Calculations on Fe6LuGe3Si3 [P-6m2] (+2.4% uniaxial deformation along [0001], cell otherwise fixed) with MS2 yield a total magnetic moment per atom of 0.7 μB per atom.

With PBE+U, we obtain for NiMn2F6 [P42/mnm] a total magnetic moment per atom of 0.0 μB per atom.

Calculations on TaTi2MoCN3 [P3m1] (on the lattice of TaMoW2CN3) with PBE yield a total magnetic moment per atom of 0.2 μB per atom.

Calculations on barium monoferrite (Fe2BaS4) ((001)-plane biaxial strain: +2.4%) with PBE yield a total magnetic moment per atom of 0.0 μB per atom.

Calculations on SnCoCu2S4 [C2] with PBE yield a total magnetic moment per atom of 0.0 μB per atom.

With PBE, we obtain for Ni3Pt2Fe3 [Pmmm] ((010)-plane biaxial strain: +1%) a total magnetic moment per atom of 1.4 μB per atom.

With r2SCAN, we obtain for V2MnAg2F14 [C2/m] a total magnetic moment per atom of 0.4 μB per atom.

With LDA, we obtain for CdVLu [I4mm] (remark: not the ground state) a total magnetic moment per atom of 0.9 μB per atom.

With optB88-vdW, we obtain for Ni (ferromagnetic (111) planes stacked antiferromagnetically) a total magnetic moment per atom of 0.0 μB per atom. When Ni (Fm-3m) is measured, the saturation moment per atom is 0.6 μB (bulk value).

Calculations on Fe2CsF7 [I4/mcm] with PBE+U yield a total magnetic moment per atom of 0.0 μB per atom.

With r2SCAN, we obtain for a sheet of CoCrS2Br2 a total magnetic moment per atom of 0.5 μB per atom.

Calculations on FeOCl [P2/c] (-1.5% axial strain in the [100] direction) with LDA+U yield a total magnetic moment per atom of 0.0 μB per atom.

Calculations on IrK2F6 [P-3m1] with AM05 yield a total magnetic moment per atom of 0.1 μB per atom.

With AM05, we obtain for β-AuMn a total magnetic moment per atom of 0.0 μB per atom.

Calculations on AlRuLa2O6 [P4/mmm] with r2SCAN yield a total magnetic moment per atom of 0.1 μB per atom.

Calculations on VGe3 [Pm-3n] with LDA yield a total magnetic moment per atom of 0.4 μB per atom.

Calculations on FeBiO3 [R3c] ((0001)-plane biaxial strain: -1.5%) with LDA (remark: not the ground state) yield a total magnetic moment per atom of 0.6 μB per atom. Experiment gives FeBiO3 (perovskite) a saturation moment per atom of 0.01 μB (in a saturating field, 5 K, weak ferromagnetism of canted antiferromagnet, epitaxial film, SQUID magnetometry).

Calculations on TiCoGe [P-62m] with PBE yield a total magnetic moment per atom of 0.0 μB per atom.

Calculations on NaLiMn4S8 [F-43m] (+0.5% biaxial strain in the (110) plane) with PBEsol yield a total magnetic moment per atom of 0.7 μB per atom.

With r2SCAN, we obtain for NiAs-type CrTe [P63/mmc] (+2% uniaxial deformation along [11-20], cell otherwise fixed) a total magnetic moment per atom of 2.0 μB per atom. As measured, unstrained CrTe (NiAs type, P63/mmc) has a saturation moment per atom of 1.23 μB.

With PBE, we obtain for MnZnSeTe [R-3m] (cell parameters taken from CdMnSeTe) (remark: doubtful: it relaxed to a cell whose proportions differ from the given one's by over 8%) a total magnetic moment per atom of 1.2 μB per atom.

With PBEsol, we obtain for GdB6 [Pm-3m] (under an applied pressure of 2.5 GPa) a total magnetic moment per atom of 1.0 μB per atom.

Calculations on B2 RhFe [Pm-3m] with PBE yield a total magnetic moment per atom of 2.1 μB per atom. As measured, RhFe (Pm-3m) has a saturation moment per atom of 1.85 μB (CsCl-type, polycrystal, 52.0 at.% Rh; high-temperature ferromagnetic phase, extrapolated to 0 K, magnetization).

With WC, we obtain for MnBaSb2 [I4/mmm] (under an applied pressure of 2 GPa) a total magnetic moment per atom of 0.0 μB per atom.

Calculations on SrMn2As2 [P-3m1] with r2SCAN (remark: not the ground state) yield a total magnetic moment per atom of 1.3 μB per atom.

Calculations on L10 GaMn with PBE yield a total magnetic moment per atom of 1.3 μB per atom.

Calculations on MnFePtNi [P4mm] (-1.6% biaxial strain in the (110) plane) with PBEsol yield a total magnetic moment per atom of 1.8 μB per atom.

Calculations on MnMoGa2 [P21/m] with revPBE yield a total magnetic moment per atom of 0.6 μB per atom.

Calculations on MnPdSb [I-4m2] with PBE (remark: not the ground state) yield a total magnetic moment per atom of 0.0 μB per atom. In experiments on MnPdSb (C1b, F-43m), the saturation moment per atom is 1.32 μB.

With rev-vdW-DF2, we obtain for Mn2SeTe [P-6m2] (-0.8% biaxial strain in the (0001) plane) a total magnetic moment per atom of 0.0 μB per atom.

With LDA, we obtain for CuCo [P-6m2] a total magnetic moment per atom of 0.7 μB per atom.

With LDA, we obtain for Ga2FeTe4 [P-42m] ((001)-plane biaxial strain: +2%, cell clamped out of plane) a total magnetic moment per atom of 0.0 μB per atom.